Q: What does vdW-DF2 give for Sr$_{6}$IrO (space group No. 162) ([0001] axis strained uniaxially by -0.8%)?
A: The density of states within about 0.2 eV of the Fermi level is 0.596 states/eV per atom, the energy relative to the unstrained cell is 0.398 meV/atom and the uniaxial stress, positive in tension is -0.442 GPa.

Task: estimate the r2SCAN meta-GGA result for LuAu$_{2}$ (space group No. 191) ([0001] axis strained uniaxially by +3.6%).
Answer: density of states within about 0.2 eV of the Fermi level 0.533 states/eV per atom, mean Fermi velocity 6.398 10⁵ m/s and uniaxial stress, positive in tension 2.934 GPa

Task: estimate the rVV10 result for BaSrTl4O4 (space group P2/m).
Answer: energy of formation -1.6 eV/atom

Q: What does HSE06 hybrid DFT give for Ba$_{2}$ZnBi$_{2}$ (space group No. 72) ([010] axis strained uniaxially by +2.4%)?
A: The computed band gap is 0.6 eV.

Q: What does HSE06 hybrid DFT give for KSbTe$_{2}$ (space group No. 160) (using the RbSbTe$_{2}$ cell parameters)?
A: The computed band gap is 1.0 eV.

Task: estimate the MACE-MPA-0 (machine-learned potential) result for Ni2PdAgIn2 (space group No. 38) (remark: without LO-TO splitting).
Answer: top optical phonon 226 cm-1

Q: What does GGA-PBEsol give for Rb$_{2}$TeCl$_{4}$I$_{2}$ (space group No. 87)?
A: The hole mass (harmonic mean over directions) is 1.352 m_e, the shear modulus (Hill average) is 4.25 GPa, the Young's modulus (Hill average) is 10.98 GPa, the elastic constant C11 is 14.70 GPa and the elastic constant C12 is 3.69 GPa.

Q: What does r2SCAN meta-GGA give for NbNi7 (space group P-6m2)?
A: The energy of formation is -0.1 eV/atom.

Q: What does optPBE-vdW give for ordered Cd$_{0.4}$Zn$_{0.6}$S$_{0.2}$Te$_{0.8}$ (space group No. 160)?
A: The computed band gap is 0.2 eV.

Q: What does HSE06 hybrid DFT give for Ag$_{2}$CuAl$_{6}$ (space group No. 71)?
A: The volume is 18 Å³/atom.

Task: estimate the PBEsol+DMFT result for MnPd$_{9}$Au$_{2}$ (space group No. 123).
Answer: computed band gap 0.0 eV

Task: estimate the GGA-PBEsol result for ζ-Ti$_{4}$N$_{3}$.
Answer: energy of formation -1.8 eV/atom